When Ga2B2PSb3 in #160 is calculated with MACE-MPA-0 (machine-learned potential) (remark: without LO-TO splitting), the highest zone-center phonon frequency is 463 cm-1.
When NaLiS2 in P3m1 (+1.5% biaxial strain in the (0001) plane) is calculated with GW (G0W0 from PBE), the computed band gap is 2.84 eV.
When In3Ga2P4As in #160 is calculated with PBEsol, the hole mass (harmonic mean over directions) is 0.113 m_e.
We ran LDA on a 2D sheet of CoC2N2S2 (both in-plane lattice constants changed by +2%) and found that its mean distance to the nearest neighbour is 1.402 Å, its height between the outermost atoms is 2.739 Å, its shortest distance from N to its first shell of neighbours is 1.177 Å and its longest distance from N to its first shell of neighbours is 1.177 Å.
We ran PBEsol on ScGeInTe4 in #119 and found that its computed band gap is 0.00 eV.
When Sc2YAlN4 in #123 is calculated with PET-OMAD-S (machine-learned potential) (remark: without LO-TO splitting), the highest zone-center phonon frequency is 776 cm-1.
We ran LDA on ordered KBr0.5I0.5 in #123 (remark: without LO-TO splitting) and found that its highest zone-center phonon frequency is 156 cm-1.
We ran BLYP on Sc2PBr3 in #123 and found that its computed band gap is 0.00 eV.